HSE06 on r²SCAN+rVV10 geometries run on polar orthorhombic (Pca21) Hf0.5Zr0.5O2 with Bi on 18.8% of the cation sites and compensating vacancies on 4.69% of the O sites, zero stress, single Hf13Zr13Bi6O61 SQS cell, homogeneous polarization switching with polar and spacer layers interchanged (remark: not checked against measurements; includes an atom's hop to another site) finished: ΔEsw (switching barrier) = 44.1 meV per formula unit
r²SCAN ΔSCF on r²SCAN+rVV10 geometries run on bare, unpassivated (110) RuAl, surface Al atom (bonded to 6 Ru and 4 Al, and to Cl of the adsorbate; 0.1 Å below the adsorbate-free surface's top heavy atom; one of 3 alike) beside reacted Si2Cl6 (split into Cl3Si2 (on Ru) and 3 × Cl (on Al and Ru)), surface concentration Γ = 1.00 nm⁻² (remark: its lab check passed, but had no case like this; its calibration, in a metal, may not carry over; other products may be lower) finished: binding energy Eb of the aluminum 2p3/2 level with respect to the Fermi energy after calibration to one experimental line = 72.24 eV
r²SCAN ΔSCF on r²SCAN+rVV10 geometries run on hydroxylated m-HfO2(-111) with terminal and bridging OH coverages of 2.3 and 2.3 nm⁻², C atom (bonded to 3 C and Hf; one of 2 alike) of intact adsorbed Hf(MeCp)2Me(OMe), surface concentration Γ = 0.76 nm⁻² (remark: its lab check passed, but had no case like this) finished: C 1s XPS binding energy referred to the vacuum level of the surface before adsorption and calibrated to a single measured peak = 289.70 eV
r2SCAN meta-GGA run on Al substituting for Cu at the (101)[010] symmetric tilt grain boundary in θ-CuAl2, 1.08 solute atoms per nm² (remark: a lower structure of the clean boundary exists; the solute's site lies off the boundary plane) finished: minimum Al-Cu distance = 2.45 angstrom, shortest Al-Al contact = 2.59 angstrom, solute-induced expansion normal to the boundary (relative to the clean boundary) = 0.05 angstrom
B2GP-PLYP-D3(BJ)//ωB97X-D3(BJ) run on the gas-phase dissociative ionization e⁻ + IrCp(CO)(NCMe) → Ir(CO)(NCMe)⁺ + Cp + 2 e⁻, NCMe: acetonitrile (remark: not checked against measurements) finished: 0 K thermochemical threshold energy = 10.78 eV
HSE06 ΔSCF on r²SCAN geometries run on 2H-molybdenum(IV) sulfide, C on the S site adjacent to C on the S site, 2H polytype, at the measured lattice, charge -2, atom: S with 3 Mo at 2.39 to 2.42 Å, 3.2 Å from the defect (remark: such values missed their lab check, which had only other elements) finished: S 2p binding energy shift with respect to the pristine bulk = -0.98 eV
r²SCAN+rVV10 run on one N2 molecule on free-standing monolayer h-BN with a triangular nine-atom hole (six B and three N) whose 9 rim atoms each carry one H, at the transition state for passing through (remark: a lower path may be missing) finished: centre-of-mass distance to the sheet's mid-plane = 0.00 angstrom, in-plane c.m. offset from the middle of the defect = 0.43 angstrom, acute angle between the molecule's axis and the sheet's normal = 27 degrees, net molecular charge (Bader) = -0.01 e, shortest N(molecule)–H(sheet) distance = 2.44 angstrom, N-N bond length in the molecule = 1.100 Å
HSE06 on r²SCAN geometries run on Ga-Zn-O in the amorphous phase (Ga:Zn at. ratio 1:2), O atom (bonded to 4 Zn at 1.93 to 1.98 Å), defect-free, melt-quenched sample 1 (remark: such values missed their lab check; a learned potential made the glass) finished: ¹⁷O QCC (C_Q) = 3.13 MHz
r²SCAN+rVV10 run on bare W(110) slab, reaction HfCl4 → HfCl3* + Cl* at a full inhibitor layer of HCOOH (bound by HCOOH → CHO2* + ½ H2; 7.4 per nm²), simulation cell cross-section 1.48 nm² (remark: not checked against measurements; the inhibitors move aside, over an unknown barrier) finished: transition-state energy referenced to the reactants at infinite separation = -0.46 eV, reaction barrier from the adsorbed state = 1.18 eV, ΔE‡ shift of the TS level by the inhibitor (inhibited − uninhibited, best site on each) = 2.56 eV, final-state energy with products adsorbed, relative to reactants at infinite separation = -1.10 eV
r²SCAN+rVV10 run on wurtzite-type CoO(0001) surface with a bridging OH coverage of 5.7 nm⁻² (model of the native oxide of Co), bis(ethylcyclopentadienyl)ruthenium adsorbed on a full inhibitor layer of acetic acid (bound by AcOH + OH* → C2H3O2* + H2O; 5.7 per nm²), simulation cell cross-section 1.40 nm² (remark: not checked against measurements) finished: non-dissociative adsorption energy (negative if bound) = -0.65 eV
r2SCAN meta-GGA run on amorphous In-Ga-Zn-O (In:Ga:Zn = 1:1:4), In atom (with a share of the trapped electrons; neighbours O at 2.21, 2.26, 2.31 and 2.65 Å; nearest metal Zn at 2.97 Å; 2.1 Å from the defect) at an O vacancy holding one H (charge -1; as H on metal; the missing O was bonded to 1 In, 1 Ga and 1 Zn; nearest metals Ga at 2.0 Å, In at 2.1 Å, Zn at 2.4 Å, In at 3.2 Å and Zn at 3.5 Å) (remark: such values missed their lab check, which had only other elements; a learned potential made the glass; it may ionize in a larger cell; metals trap two of the electrons, and in HSE06 such forms are almost never as stable as charge +1) finished: indium-115 quadrupolar coupling C_Q = -205 MHz, η (EFG) = 0.86
ωB97M-V//ωB97X-D3(BJ) run on gaseous Si(NMe2)2(OMe), name: bis(dimethylamido)(methoxo)silicon (remark: not checked against measurements) finished: vertical ionization energy = 6.68 eV, adiabatic ionization potential = 5.18 eV, electron affinity (vertical) = 0.35 eV, adiabatic electron affinity (EA_a) = 1.20 eV, anion VDE = 2.04 eV